DFT results

GGA-PBE run on rhombohedral Na3CuI4 (R-3m) finished: unit-cell parameter a = 4.428 Å, c lattice constant = 44.46 Å, density = 4.225 g/cc, nearest-neighbor distance averaged over all atoms = 3.123 Å, shortest I nearest-neighbour distance = 2.972 Å, distance from iodine to the furthest atom in its first coordination sphere = 3.244 Å